When hexagonal Co2Ge (space group P63/mmc) is calculated with r2SCAN, the ρ is 9.441 g cm⁻³, the mean nearest-neighbour (NN) spacing is 2.347 angstrom, the length of lattice vector a is 3.957 angstrom, the unit cell dimension c is 4.941 angstrom and the mean first-shell distance ⟨R⟩ for the Co site is 2.539 angstrom. Measurements on it find a density of 8.91 g/cm³ (hexagonal) and a = 3.92, c = 5 Å (NiAs type).

We ran BEEF-vdW on rhombohedral SnBiAs2 (space group R3m, #160) and found that its electronic density of states near the Fermi level (within about 0.2 eV) is 0.557 states/eV per atom and its mean magnitude of the group velocity on the Fermi surface is 5.182 10⁵ m/s.

We ran r²SCAN+rVV10 on monoclinic Mn2CoS2O4 (space group Cm, #8) (+1.6% uniaxial strain along [010], other dimensions held) and found that its mean nearest-neighbour (NN) spacing is 1.978 angstrom, its minimum first-shell coordination distance d_min of Co is 1.888 angstrom and its distance from Co to its farthest first-shell neighbor is 1.907 angstrom.

When tetragonal La3V2O7 (space group I4/mmm, #139) is calculated with mBEEF (remark: not the ground state), the net magnetization is 0.4 μ_B/atom.